DFT results

Q: What does PET-OMat-S (machine-learned potential) give for Ca4 In3 (R3̄, No. 148)?
A: The B0 is 31 GPa.

Q: What does PET-OMat-S (machine-learned potential) give for the (10-10) surface of HfMoAs (P-62m) (18.3 Å film)?
A: The γ_surf is 1.84 J/m².

Task: estimate the HSEsol result for a (100) slab of Bi1 Ge2 Hf1 O8 (I4̄m2, No. 119) (10.2 Å film).
Answer: computed energy band gap 0.00 eV

Task: estimate the HISS result for a (010) slab of Ag1 Br1 H3 N1 (P2₁/m, No. 11) (8.9 Å film).
Answer: computed minimum vertical band gap 4.291 eV

Task: estimate the HSE06 result for Cd1 Mg1 S2 Se4 Zn4 (P1, No. 1).
Answer: formation energy from the elements -0.96 eV per atom

Q: What does PET-OMAD-S (machine-learned potential) give for a (101) slab of Ga4 Mo1 Rh5 (P4/mmm, No. 123) (11.3 Å film)?
A: The γ_surf is 2.14 J/m².

Q: What does GW (G0W0 from r2SCAN) give for substitutional S on the O site (SO) (site 4 of 4) in Cu2 Ga1 In1 O4 (Imm2, No. 44) (1 in 16)?
A: The computed maximum gap around the Fermi energy is 1.797 eV and the computed energy gap between occupied and unoccupied states is 1.797 eV.

Task: estimate the LDA result for Pt1 S1 Se1 (P2/m, No. 10).
Answer: computed energy band gap 0.37 eV

Q: What does r²SCAN give for Au1 Co2 In6 Pd1 (Pm, No. 6)?
A: The formation energy from the elements is -0.13 eV per atom.

Q: What does r²SCAN give for Al6 Ge2 Rh6 Si1 (R3̄, No. 148)?
A: The density is 6.963 g cm⁻³, the mean nearest-neighbor separation is 2.495 angstrom, the unit-cell edge length a is 7.125 angstrom, the unit-cell parameter c is 15.51 angstrom, the mean interatomic distance between silicon and its 6 nearest neighbouring atoms is 2.474 angstrom and the mean interatomic distance between germanium and its 6 nearest neighbouring atoms is 2.514 angstrom.

Task: estimate the PET-OMAD-S (machine-learned potential) result for S substituting for Se (next to 1 Mo and 2 Ti) in TiMo3Se3Te5 (P1) (1 in 6) (remark: doubtful: it includes the strain energy of another functional's geometry).
Answer: substitutional energy -0.40 eV

Q: What does r²SCAN give for a (001) slab of Ag1 S4 Sr1 Ta1 (P2₁/m, No. 11) (7.7 Å film)?
A: The mean nearest-neighbor separation is 2.398 angstrom, the slab thickness between the outermost nuclei is 8.114 angstrom and the smallest interatomic separation is 2.255 angstrom.

Q: What does LDA give for a (110) slab of Mo3 Ta2 (P4/mmm, No. 123) (9.0 Å film) (remark: doubtful: it includes the strain energy of another functional's geometry)?
A: The γ_surf is 3.28 J/m².

Task: estimate the LDA result for substitutional Mn on the Nb site (MnNb) in niobium subcarbide (P3̄m1, No. 164) (1 in 18) (remark: doubtful).
Answer: net spin magnetic moment per cell 1.474 μ_B

Q: What does LDA give for the (110) surface of Mn3Co5Ni2 (P4/mmm) (3.4 Å film) (remark: not the ground state)?
A: The net magnetization is 2.06 μB per atom.

Task: estimate the PBEsol result for a (010) slab of Ag5 Al1 La6 (about 8 Å thick ({110} on the underlying cubic axes), with Mg for the outermost Ag).
Answer: WF 3.45 eV

Task: estimate the LAK result for Bi substituting for Sb in Pt5SnSb (P4/mmm) (1 in 4) (remark: doubtful: it includes the strain energy of another functional's geometry).
Answer: substitutional energy 1.41 eV

Task: estimate the LAK result for a nanosheet of Ge1 Sb2 Se4 (R3m, No. 160) (1 layer) (remark: doubtful: it includes the strain energy of another functional's geometry).
Answer: formation energy from the elements -0.10 eV per atom

Q: What does HISS give for the (010) surface of CuZn3Ga (Cmcm) (17.2 Å film)?
A: The computed energy band gap is 0.00 eV.

Task: estimate the HSE06 result for Cr7 Mo6 (R3̄m, No. 166).
Answer: DOS near EF (about ±0.4 eV) 0.742 states/eV per atom

Q: What does PBEsol give for Br1 P1 Zn2 (I4̄2d, No. 122)?
A: The B0 is 49 GPa.

Task: estimate the PBEsol+DMFT result for substitutional Sn on the Fe site (SnFe) in F6 Fe1 Li1 Rb2 (Fm3̄m, No. 225) (1 in 4).
Answer: largest local d moment surviving at long times in the paramagnet 4.852 μ_B and instantaneous d-shell moment (maximum over sites) 4.866 μ_B

Q: What does PBEsol give for substitutional Tl on the Al site (TlAl) in Al2 Ga2 Sr3 (C2/m, No. 12) (1 in 8)?
A: The substitutional energy is -0.09 eV.

Task: estimate the r2SCAN+SOC result for substitutional In on the Al site (InAl) in Al1 Ca2 Rh3 (R3̄m, No. 166) (1 in 4).
Answer: DOS near EF (about ±0.4 eV) 0.621 states/eV per atom

Task: estimate the HSE06 result for a (001) slab of pyrite-type lead(IV) oxide (10.8 Å film) (remark: doubtful: it includes the strain energy of another functional's geometry).
Answer: γ_surf 1.00 J/m²

Task: estimate the HSE06 result for Co4 Mg6 Sc3 Y1 (Cm, No. 8).
Answer: volume per atom 19.6 Å³ per atom

Task: estimate the r²SCAN result for a neutral Ca-on-Sn antisite defect (CaSn) in Ca4 P1 Sn1 (P4/mmm, No. 123) (24-atom cell, from the pure elements).
Answer: ΔEf 5.77 eV

Q: What does r²SCAN give for a neutral Pt monovacancy (VPt) (11-fold site) in La1 Pt5 Sb1 (P1̄, No. 2) (42-atom cell)?
A: The DOS near EF (about ±0.4 eV) is 0.500 states/eV per atom.

Task: estimate the r²SCAN result for Hf3Co4Si4 (Immm).
Answer: DOS near EF (about ±0.4 eV) 0.604 states/eV per atom

Q: What does MACE-MPA-0 (machine-learned potential) give for a (010) slab of Fe1 Ir5 (Cm, No. 8) (6.8 Å film)?
A: The γ_surf is 2.69 J/m².

Task: estimate the HSE06 result for substitutional Cl on the Ge site (ClGe) in As2 Ge1 Te4 (R3̄m, No. 166) (1 in 4) (remark: doubtful: it includes the strain energy of another functional's geometry).
Answer: substitutional energy 0.75 eV

Task: estimate the HSE06 result for substitutional Pt on the Pd site (Pt_{Pd}) in Pd3 V1 (P6₃/mmc, No. 194) (1 in 18) (remark: doubtful: the cells may be in different spin or electronic states, so their differences needn't come from the stated change).
Answer: DOS near EF (about ±0.4 eV) 0.354 states/eV per atom, spin polarisation near the Fermi level 19.90 % and maximum atom-resolved spin moment 2.029 μ_B